First-principles data

Compound  Symmetry  System  expt.  Method  Result
wurtzite AsGa  P63mc, no. 186  -  AsGa (F-43m): transverse speed of sound = 3.35 km/s (single crystal, 300 K, piezoelectrically active shear mode), Debye temperature = 344 K (0 K); AsGa (cubic, F-43m): longitudinal speed of sound = 5.2 km/s  DFT (LDA)  longitudinal wave velocity of the polycrystalline aggregate 4.995 km/s; transverse acoustic velocity v_T in polycrystalline form 2.852 km/s; elastic-constant Debye temperature T_D 335.1 K
TaTiS2Se2  -  sheet  -  DFT (PBEsol)  D(E) averaged from about 0.2 eV below to about 0.2 eV above E_F 0.773 states/eV per atom